First-principles data

formula  symmetry  functional  absorption of a small sphere in water (400 to 700 nm) [μm²/μm³]  absorption of a small sphere in water (700 to 1350 nm) [μm²/μm³]
CaRh8Y3  #160  r²SCAN  14  2.7
Fe3Al2Si4  Cmcm  r²SCAN  7.8  4.6
CuPd8Zn2  #12  r²SCAN  18  4.0
Co3P4Y2  #115  r²SCAN  16  6.8
Au7BaPt5  #44  r²SCAN  19  5.2
GaSb2Sm  #20  r2SCAN+rVV10  11  4.5
Mo2Nb2Ta3  #166  r²SCAN  12  4.5
RhSi3Y2  #194  r²SCAN  15  5.7
Hg11K3  #71  r²SCAN  17  8.5
Ga4Ir2Sc  #166  r²SCAN  17  7.3
Cu4P2Rb  #166  r²SCAN  13  11
AgCuY4  #123  r²SCAN  25  6.2
As3HfY2  #139  r²SCAN  11  11
TiCoB  P-62m  r²SCAN  9.5  4.0
Cu3Zn2  #166  r²SCAN  20  1.6
As2CdEuMg  #156  r²SCAN  4.7  2.4
BaAu4Al8Si  I4/mmm  r²SCAN  17  7.7
Ni2ZnIn2  P-3m1  r²SCAN  15  8.2
Ba2CaGe3Pd4  #115  r²SCAN  23  8.7
LaRuZn  P-62m  r²SCAN  13  3.1
LiTl  #64  r²SCAN  13  3.2
Tl2PaSn2S6  C2/m  r2SCAN+rVV10  5.2  1.7
AgCu3Se2  C2/m  r²SCAN  13  2.9
B2 IrYb  -  r²SCAN  27  4.6
NaPSi  #63  r²SCAN  2.7  6.7
As2NdNi2  #139  r²SCAN  20  5.7
AlNbNi6  #187  r²SCAN  10  3.0
TiV  #129  r²SCAN  12  6.5
B2GeHf2Ru5  #127  r²SCAN  7.8  5.2
La2Ga3Si  Pmm2  r²SCAN  14  3.6
BiMg2Pd2  #127  r²SCAN  19  3.1
LuPb3  #221  r²SCAN  13  2.7